First-principles data

* Ge hopping along O-Si⁴⁺-O at a Si(110)/SiO2 interface, model A (around 4: Si-O-Si 128° and 177°): PET-MAD (a learned potential) formation energy E_f relative to the atom in bulk crystalline Si 4.06 eV, reaction energy of the hop 0.0615 eV
* a Σ5(310) grain boundary in Cu with O in hole 1 and its roomy atom taken out: LDA (SIESTA, on a learned potential's structure, single-ζ) area-specific resistance 0.918 fΩ m²
* C hopping along NH(for O)-Si⁴⁺-O at a Si(110)/SiO2 interface, model A (around 19: Si-O-Si 139° and 147°) at -2.0% strain: PET-MAD (a learned potential) formation energy E_f relative to the atom in bulk crystalline Si 3.50 eV, reaction energy of the hop 1.45 eV
* oxygen on a monolayer of Re on W(110): PET-MAD (a learned potential) O adatom adsorption energy (1/4 ML) -4.11 eV, differential O chemisorption energy (1/4 → 1/2 ML) -4.10 eV, differential O adsorption energy from 1/2 to 1 ML -3.56 eV, ν(O–surface) at 1/4 ML coverage 485 1/cm
* a-Ti₀.₃₃(Si,Ge)0.67/Si₀.₅Ge₀.₅ contact sample 2 with B incorporated on Ge site 3 (layer 1, neighbouring atoms: 1 Ti, 2 Ge, 1 Si): HSE06 + SOC segregation energy relative to the bulk 0.327 eV, change in electron Schottky barrier height -0.196 eV
* Sb migration along Si²⁺-O-Si⁴⁺ at the Si(111)/SiO₂ interface under -1.2% strain (model A, across site 5, Si-O-Si angle 130°): HSE formation energy E_f relative to the atom in bulk crystalline Si 2.65 eV, reaction energy of the hop -0.140 eV, migration barrier 0.477 eV
* Sb for Si in plane 4 (site 1, with 1 Ge and 3 Si as neighbours) at a contact of amorphous Ti0.50(Si,Ge)0.50 on Si0.5Ge0.5, sample 3: r²SCAN (VASP, relaxed) segregation energy relative to the bulk -0.534 eV, change in electron Schottky barrier height -0.641 eV, extra volume due to the impurity atom 14.1 Å³
* Cl-doped Ir Σ7(123) grain boundary (small-volume substitutional site): r²SCAN (our DFT code, relaxing) ΔE_seg per defect -1.76 eV, grain-boundary energy γ_GB 0.499 J/m², grain boundary excess volume 0.965 angstrom
* a Σ3(111) grain boundary in W with O in hole 1 and Si for its roomy atom: PET-MAD (a learned potential) ΔE_seg per defect -1.72 eV, grain boundary excess volume 1.47 angstrom
* P for Si in plane 2 (site 4, with 3 Ti and 3 Si as neighbours) at a contact of amorphous Ti0.50Si0.50 on Si, sample 17: HSE06 + SOC (our DFT code) segregation energy relative to the bulk -0.584 eV, change in electron Schottky barrier height -0.176 eV
* Sn substituting for Si in atomic layer 2 of the interface between amorphous Hf₀.₅₀Si₀.₅₀ and Si (site 2, coordinated by 1 Hf and 4 Si, sample 3): HSE06 + SOC segregation energy relative to the bulk -0.222 eV, change in electron Schottky barrier height 0.132 eV
* rhodium Σ = 3 (112) boundary with one compressed-site vacancy per 6-fold supercell: PET-MAD (a learned potential) ΔE_seg per defect -0.0612 eV, grain-boundary energy γ_GB 1.15 J/m², grain boundary excess volume 0.285 angstrom